Simulation summary

C$_{2}$H$_{6}$/Mo(110) adsorption system by rev-vdW-DF2 (remark: this method missed its lab check on binding energies) => harmonic free energy of adsorption at 10 Pa and 200 °C 0.70 eV, harmonic free energy of adsorption at 10 Pa and 300 °C 0.89 eV, harmonic free energy of adsorption at 10 Pa and 400 °C 1.08 eV
Si$_{0.5}$Ge$_{0.5}$(100)(2×1) with two H per dimer (one on each atom), etch step (*Ge)(*GeH)(*Si)Si(OH) + H2O(g) + H2O(g) → (*GeH)(*Si)Si(OH)2 + *GeH + H2O(g) (H2O breaking the Si-Ge back bond, with a second H2O as the proton's relay), attack on the 2.40 Å bond of Si, initial distances to O, Si, Ge and Ge of 1.66, 2.36, 2.40 and 2.47 Å respectively, 1.22 nm² slab cell by transition-state theory on HSE06-D3(BJ)//r2SCAN+rVV10 (remark: r2SCAN+rVV10 missed its lab check on barriers; one random arrangement of the alloy) => log10 of the forward rate constant (s⁻¹) at 25 °C, starting from the adsorbed reactant -15.2, log10 of the forward rate constant (s⁻¹) at 250 °C, starting from the adsorbed reactant -4.1, log10 of the forward rate constant (s⁻¹) at 600 °C, starting from the adsorbed reactant 1.8
non-crystalline InGaZnO$_{4}$ formed by cooling at 3 kelvin per picosecond, Ga atom (bonded to 4 O; 3.21 Å from the defect) at interstitial H (charge -1; as a hydroxyl; nearest metals Ga at 2.4 Å, In at 2.7 Å, Ga at 2.7 Å, In at 2.9 Å and Ga at 3.2 Å) by LAK on r2SCAN geometries (remark: such values missed their lab check; a learned potential made the glass; it may ionize in a larger cell; metals trap two of the electrons, and in HSE06 such forms are almost never as stable as charge +1) => C_Q (e²qQ/h) of ⁷¹Ga 11.8 MHz
clean Si(001)-2×1, band of the P-H stretch of PH2 bonded to Ge (one mode per cell) at the reacting site after the step PH3(g) → PH2* + H* (at the two atoms of one dimer (bare Ge and bare Ge)), 2.4 nm² cell by rev-vdW-DF2 (remark: the product may have lower forms) => average length of the stretching bonds 1.439 Å